We ran optB88-vdW//rev-vdW-DF2 on the elementary step CH2CHC(CCH)CHC* + O* → CHCHC(CCH)CHC* + OH* on Ru(10-15) (remark: not checked against measurements) and found that its reaction energy (each species adsorbed separately) is 0.35 eV.
When the reaction [C5H14NSi]* + GaMe3 → Me* + [C5H14NSi]GaMe2* (GaMe3 = trimethylgallium) at a full inhibitor layer of (dimethylamino)trimethylsilane (bound by SiMe3(NMe2) → SiC5H14N* + ½ H2; 2.0 per nm²) on clean Mo(110) (supercell area of 1.54 nm²) is calculated with rev-vdW-DF2//r²SCAN+rVV10 (remark: not checked against measurements), the reaction energy (from the separated reactants to the adsorbed products) is 0.24 eV.